DFT results

## KNaSr2Cl6 (R3)
PET-OMAD-S (machine-learned potential) results
cell volume per atom: 30.4 Å³ per atom